Compound  Case  Functional  Remark  Result
amorphous Al3O3N  reaction Al-N + H2 → Al-H + H-N of one molecule with one Al-N bond, at one 1.93 Å bond picked for a low product, with the attacked Al bonded to 2 O and 2 N, and the leaving N to 4 Al at angles of 100°, 107° and 107° to the bond  PBE0-D3(BJ) on r2SCAN+rVV10 geometries  the same calculation in r2SCAN+rVV10 missed its lab check on reaction energies; a learned potential made the glass; other bonds change too; the search is unsure in glasses with a metal  net reaction energy E_rxn (reference: molecule in vacuum and empty glass matrix, negative values favorable) -0.16 eV
the reaction HCOOH* + Cl* → HCOO* + HCl* on Ir(111) precovered with 7.8 Cl per nm²  1.03 nm² cell  rev-vdW-DF2  not checked against measurements; the search may have missed a lower arrangement of the layer  ΔrE for separately adsorbed species 0.13 eV
a-SiO_x with x = 1.5 (simulation cell: Si44O66)  reaction Si-Si + HCl → Si-Cl + H-Si of one molecule with one Si-Si bond, mean over 3 typical bonds  PBE0-D3(BJ) on r2SCAN+rVV10 geometries  the same calculation in r2SCAN+rVV10 missed its lab check on reaction energies; the glass is a bond-switching model; many such bonds gave no path  net reaction energy E_rxn (reference: molecule in vacuum and empty glass matrix, negative values favorable) 0.02 eV
surface decomposition of C2H5* to C2H4* + H* on the Al termination of NiAl(100)  -  optB88-vdW//rev-vdW-DF2  not checked against measurements  ΔrE for separately adsorbed species -0.44 eV
reaction Ti(CH3CH(CH3)O)2* → Ti(CH3CH(CH3)O)(CH3C(CH3)O)* + H* on Si/Ti-terminated C54-TiSi2(131) (axes a < b < c)  -  RPBE//rev-vdW-DF2  this method puts whole depositions too far uphill  ΔrE for separately adsorbed species 0.55 eV
hydroxylated α-cristobalite SiO2(101) with 4.9 single silanols per nm²  reaction O-SiH2(NHtBu)* + OH → O-SiH(NHtBu)(OH)* + H (ligand's substitution by a radical; following O-H* + SiH2(NHtBu)2 → O-SiH2(NHtBu)* + tBuNH2; the grafted Si is bonded to one O of the surface), 1.63 nm² cell  rev-vdW-DF2//r2SCAN+rVV10  not checked against measurements  overall reaction energy at the best site found, separated reactants to separated products -1.89 eV
HCO* → CO* + H* on Al/Ru-terminated RuAl(110)  -  optB88-vdW//rev-vdW-DF2  not checked against measurements  ΔrE for separately adsorbed species -0.86 eV
the reaction Co(CO)2* → Co(CO)* + CO* on Al/Co-terminated CoAl(110) precovered with 5.5 AlCl per nm²  0.91 nm² cell  rev-vdW-DF2  this method puts whole depositions too far uphill; the layer rearranges into a higher form than its reference, and a lower one may exist  ΔrE for separately adsorbed species -0.31 eV